Compound & Space group & Method & Remark & Result \\
\hline
Ca₅Ge₃ & I4/mcm & r²SCAN+rVV10 & - & equilibrium crystal shape (ECS) elongation 1; flatness of the Wulff polyhedron 1.03; largest {hkl} Wulff area fraction 35 %; mean surface energy of the equilibrium morphology 0.912 J/m2; formation energy E_f of 5 nm NPs -0.547 eV atom⁻¹; sphericity Ψ of the equilibrium particle shape 0.95 \\
BaGaBi₂ & C2/c & r2SCAN meta-GGA & - & equilibrium crystal shape (ECS) elongation 1.51; flatness of the Wulff polyhedron 1.082; largest {hkl} Wulff area fraction 29 %; mean surface energy of the equilibrium morphology 0.32 J/m2; formation energy E_f of 5 nm NPs -0.490 eV atom⁻¹; sphericity Ψ of the equilibrium particle shape 0.90 \\
Ca₃Ir₄Si₄ & I4̄3m & r2SCAN meta-GGA & - & equilibrium crystal shape (ECS) elongation 1; flatness of the Wulff polyhedron 1; largest {hkl} Wulff area fraction 34 %; mean surface energy of the equilibrium morphology 1.56 J/m2; formation energy E_f of 5 nm NPs -0.748 eV atom⁻¹; sphericity Ψ of the equilibrium particle shape 0.98 \\
HfZr₂N₂ & P3̄m1 & r²SCAN+rVV10 & - & equilibrium crystal shape (ECS) elongation 1; flatness of the Wulff polyhedron 1.017; mean surface energy of the equilibrium morphology 1.91 J/m2; formation energy E_f of 5 nm NPs -1.373 eV atom⁻¹; sphericity Ψ of the equilibrium particle shape 0.86 \\
HfPd₅ & Cmmm & r²SCAN+rVV10 & - & equilibrium crystal shape (ECS) elongation 1.01; flatness of the Wulff polyhedron 1.16; mean surface energy of the equilibrium morphology 2.068 J/m2; formation energy E_f of 5 nm NPs -0.394 eV atom⁻¹; sphericity Ψ of the equilibrium particle shape 0.94 \\
La₃Ru₂Ge₄ & C2/m & r²SCAN+rVV10 & - & equilibrium crystal shape (ECS) elongation 1.13; flatness of the Wulff polyhedron 1.045; largest {hkl} Wulff area fraction 19 %; mean surface energy of the equilibrium morphology 1.28 J/m2; formation energy E_f of 5 nm NPs -0.569 eV atom⁻¹; sphericity Ψ of the equilibrium particle shape 0.94 \\
Rb₂Li₂ZrSe₄ & C222 & r²SCAN+rVV10 & - & equilibrium crystal shape (ECS) elongation 1.06; flatness of the Wulff polyhedron 1.25; largest {hkl} Wulff area fraction 37 %; mean surface energy of the equilibrium morphology 0.36 J/m2; formation energy E_f of 5 nm NPs -1.409 eV atom⁻¹; sphericity Ψ of the equilibrium particle shape 0.885 \\
Ba₆Zn₂Ga & Fmmm & r²SCAN+rVV10 & - & equilibrium crystal shape (ECS) elongation 1.01; flatness of the Wulff polyhedron 1.5; largest {hkl} Wulff area fraction 32 %; mean surface energy of the equilibrium morphology 0.45 J/m2; formation energy E_f of 5 nm NPs -0.052 eV atom⁻¹; sphericity Ψ of the equilibrium particle shape 0.90 \\
Ba₅GaI₄ & I4/m & r²SCAN+rVV10 & - & equilibrium crystal shape (ECS) elongation 1.07; flatness of the Wulff polyhedron 1; largest {hkl} Wulff area fraction 58 %; mean surface energy of the equilibrium morphology 0.35 J/m2; formation energy E_f of 5 nm NPs -1.286 eV atom⁻¹; sphericity Ψ of the equilibrium particle shape 0.88 \\
LaFe9Ga4C & I4/mcm & r2SCAN meta-GGA & - & equilibrium crystal shape (ECS) elongation 1; flatness of the Wulff polyhedron 1.16; mean surface energy of the equilibrium morphology 1.86 J/m2; formation energy E_f of 5 nm NPs 0.017 eV atom⁻¹; sphericity Ψ of the equilibrium particle shape 0.98 \\
Hf₃Al₃C₅ & P6₃/mmc & r²SCAN+rVV10 & - & equilibrium crystal shape (ECS) elongation 1; flatness of the Wulff polyhedron 1.22; largest {hkl} Wulff area fraction 46 %; mean surface energy of the equilibrium morphology 2.48 J/m2; formation energy E_f of 5 nm NPs -0.487 eV atom⁻¹ \\
La₆TaO₁₂ & R3̄ & r²SCAN+rVV10 & - & equilibrium crystal shape (ECS) elongation 1.08; flatness of the Wulff polyhedron 1; largest {hkl} Wulff area fraction 72 %; mean surface energy of the equilibrium morphology 0.84 J/m2; formation energy E_f of 5 nm NPs -3.457 eV atom⁻¹; sphericity Ψ of the equilibrium particle shape 0.87 \\
HfAu9 & C2/m & r2SCAN meta-GGA & - & equilibrium crystal shape (ECS) elongation 1.01; flatness of the Wulff polyhedron 1.09; mean surface energy of the equilibrium morphology 1.06 J/m2; formation energy E_f of 5 nm NPs -0.047 eV atom⁻¹; sphericity Ψ of the equilibrium particle shape 0.94 \\
SrIrGe₃ & I4mm & r2SCAN meta-GGA & - & equilibrium crystal shape (ECS) elongation 1.12; flatness of the Wulff polyhedron 1; largest {hkl} Wulff area fraction 32 %; mean surface energy of the equilibrium morphology 1.02 J/m2; formation energy E_f of 5 nm NPs -0.414 eV atom⁻¹; sphericity Ψ of the equilibrium particle shape 0.96 \\
Sc₂Al & P6₃/mmc & r2SCAN meta-GGA & - & equilibrium crystal shape (ECS) elongation 1.08; flatness of the Wulff polyhedron 1; largest {hkl} Wulff area fraction 49 %; mean surface energy of the equilibrium morphology 1.37 J/m2; formation energy E_f of 5 nm NPs -0.145 eV atom⁻¹; sphericity Ψ of the equilibrium particle shape 0.94 \\
Hf₂ZnB₂ & Cmmm & r2SCAN meta-GGA & - & equilibrium crystal shape (ECS) elongation 1.01; flatness of the Wulff polyhedron 1.3; largest {hkl} Wulff area fraction 22 %; mean surface energy of the equilibrium morphology 2.493 J/m2; formation energy E_f of 5 nm NPs -0.491 eV atom⁻¹; sphericity Ψ of the equilibrium particle shape 0.94 \\
HfFeSi₂ & Immm & r2SCAN meta-GGA & - & equilibrium crystal shape (ECS) elongation 1.1; flatness of the Wulff polyhedron 1.04; largest {hkl} Wulff area fraction 19.3 %; mean surface energy of the equilibrium morphology 2.02 J/m2; formation energy E_f of 5 nm NPs -0.356 eV atom⁻¹ \\
ordered CuTe₀.₂₅Se₀.₇₅ & Pmn2₁ & r²SCAN+rVV10 & with most of the surface rearranged & equilibrium crystal shape (ECS) elongation 1.02; flatness of the Wulff polyhedron 1.148; largest {hkl} Wulff area fraction 22 %; mean surface energy of the equilibrium morphology 0.48 J/m2; formation energy E_f of 5 nm NPs -0.045 eV atom⁻¹; sphericity Ψ of the equilibrium particle shape 0.96 \\
orthorhombic YVO₃ & - & r2SCAN meta-GGA & - & equilibrium crystal shape (ECS) elongation 1.04; flatness of the Wulff polyhedron 1.06; mean surface energy of the equilibrium morphology 1.52 J/m2; formation energy E_f of 5 nm NPs -3.165 eV atom⁻¹; sphericity Ψ of the equilibrium particle shape 0.929 \\
Hg4Te3Se & Pmn21 & r²SCAN+rVV10 & - & equilibrium crystal shape (ECS) elongation 1.54; flatness of the Wulff polyhedron 1.04; largest {hkl} Wulff area fraction 21 %; mean surface energy of the equilibrium morphology 0.259 J/m2; formation energy E_f of 5 nm NPs -0.098 eV atom⁻¹; sphericity Ψ of the equilibrium particle shape 0.92 \\
Mn₅Ga₆ & C2/m & r2SCAN meta-GGA & - & equilibrium crystal shape (ECS) elongation 1.05; flatness of the Wulff polyhedron 1.01; largest {hkl} Wulff area fraction 32 %; mean surface energy of the equilibrium morphology 1.162 J/m2; formation energy E_f of 5 nm NPs -0.040 eV atom⁻¹; sphericity Ψ of the equilibrium particle shape 0.93 \\
Cu₃GeS₄ & I4̄2m & r²SCAN+rVV10 & - & equilibrium crystal shape (ECS) elongation 1.03; flatness of the Wulff polyhedron 1; mean surface energy of the equilibrium morphology 0.76 J/m2; formation energy E_f of 5 nm NPs -0.326 eV atom⁻¹; sphericity Ψ of the equilibrium particle shape 0.96; relative area of the {001} form in the equilibrium morphology 6 % \\
Ba₂YNbO₆ & Fm3̄m & r2SCAN meta-GGA & - & equilibrium crystal shape (ECS) elongation 1; flatness of the Wulff polyhedron 1; largest {hkl} Wulff area fraction 47 %; mean surface energy of the equilibrium morphology 1.20 J/m2; formation energy E_f of 5 nm NPs -3.248 eV atom⁻¹; sphericity Ψ of the equilibrium particle shape 0.93 \\
HfCl & R3̄m & r²SCAN+rVV10 & - & equilibrium crystal shape (ECS) elongation 1; flatness of the Wulff polyhedron 8.15; largest {hkl} Wulff area fraction 81 %; mean surface energy of the equilibrium morphology 0.36 J/m2; sphericity Ψ of the equilibrium particle shape 0.49 \\
Ti₄CuGa₅ & P4/m & r2SCAN meta-GGA & - & equilibrium crystal shape (ECS) elongation 1.21; flatness of the Wulff polyhedron 1; mean surface energy of the equilibrium morphology 1.62 J/m2; formation energy E_f of 5 nm NPs -0.254 eV atom⁻¹; sphericity Ψ of the equilibrium particle shape 0.92 \\
Pd₂Al & Pnma & r2SCAN meta-GGA & - & equilibrium crystal shape (ECS) elongation 1.02; flatness of the Wulff polyhedron 1.04; largest {hkl} Wulff area fraction 21 %; mean surface energy of the equilibrium morphology 1.67 J/m2; formation energy E_f of 5 nm NPs -0.641 eV atom⁻¹; sphericity Ψ of the equilibrium particle shape 0.96 \\
Ba3Mn2O8 & R-3m & r2SCAN meta-GGA & - & equilibrium crystal shape (ECS) elongation 1; flatness of the Wulff polyhedron 1.26; largest {hkl} Wulff area fraction 25 %; mean surface energy of the equilibrium morphology 0.62 J/m2; formation energy E_f of 5 nm NPs -2.484 eV atom⁻¹; sphericity Ψ of the equilibrium particle shape 0.942 \\
Rh7As & Fm-3m & r2SCAN meta-GGA & - & equilibrium crystal shape (ECS) elongation 1; flatness of the Wulff polyhedron 1; largest {hkl} Wulff area fraction 56 %; mean surface energy of the equilibrium morphology 2.01 J/m2; formation energy E_f of 5 nm NPs 0.139 eV atom⁻¹; sphericity Ψ of the equilibrium particle shape 0.94 \\
Sc₅Hf₃N₈ & R3̄m & r2SCAN meta-GGA & - & equilibrium crystal shape (ECS) elongation 1; flatness of the Wulff polyhedron 1; largest {hkl} Wulff area fraction 100 %; mean surface energy of the equilibrium morphology 1.563 J/m2; formation energy E_f of 5 nm NPs -1.987 eV atom⁻¹; sphericity Ψ of the equilibrium particle shape 0.81 \\
PbCu2SiS4 & P3221 & r²SCAN+rVV10 & - & equilibrium crystal shape (ECS) elongation 1.04; flatness of the Wulff polyhedron 1; largest {hkl} Wulff area fraction 37 %; mean surface energy of the equilibrium morphology 0.541 J/m2; formation energy E_f of 5 nm NPs -0.502 eV atom⁻¹; sphericity Ψ of the equilibrium particle shape 0.92 \\
LiZrSb & P4/nmm & r²SCAN+rVV10 & - & equilibrium crystal shape (ECS) elongation 1; flatness of the Wulff polyhedron 1.065; largest {hkl} Wulff area fraction 42 %; mean surface energy of the equilibrium morphology 1.04 J/m2; formation energy E_f of 5 nm NPs -0.580 eV atom⁻¹; sphericity Ψ of the equilibrium particle shape 0.92 \\
KIn₄ & I4/mmm & r²SCAN+rVV10 & - & equilibrium crystal shape (ECS) elongation 1.2; flatness of the Wulff polyhedron 1; mean surface energy of the equilibrium morphology 0.62 J/m2; formation energy E_f of 5 nm NPs -0.097 eV atom⁻¹; sphericity Ψ of the equilibrium particle shape 0.95; relative area of the {001} form in the equilibrium morphology 1.2 % \\